## Bi2O2Te (bismuth oxytelluride) (I4/mmm), biaxially strained by -1.6% in the (110) plane
DFT-HSE06 results
lowest optical-branch frequency at the BZ center (negative for an imaginary mode): 32.14 cm^-1

## FeCo4 (I4/m)
MEAM (force field) results
lowest optical-branch frequency at the BZ center (negative for an imaginary mode): 173.0 cm^-1

## KNaLiAs (R3m)
DFT-PBEsol results
lowest optical-branch frequency at the BZ center (negative for an imaginary mode): 87.41 cm^-1

## RbHgInF6 (P312)
DFT-r2SCAN results
lowest optical-branch frequency at the BZ center (negative for an imaginary mode): 42.03 cm^-1
mean electronic dielectric constant ε_∞: 2.119
n_∞ (orientational average): 1.456
birefringence Δn (n_e − n_o): -0.093

## LiScSSe (P3m1)
DFT-r2SCAN results
lowest optical-branch frequency at the BZ center (negative for an imaginary mode): 130.2 cm^-1

## Ta2Nb3N5 (P-6m2)
DFT-PBEsol results
lowest optical-branch frequency at the BZ center (negative for an imaginary mode): 103.7 cm^-1

## Ba3Cr2S6 (I4/mmm)
DFT-PBEsol results
lowest optical-branch frequency at the BZ center (negative for an imaginary mode): 45.09 cm^-1

## ordered Ga0.5Al0.5As0.75Sb0.25 (C2), biaxially strained by -2% in the (001) plane
PET-OMAD-S+D3(BJ) (machine-learned potential) results
lowest optical-branch frequency at the BZ center (negative for an imaginary mode): 60.85 cm^-1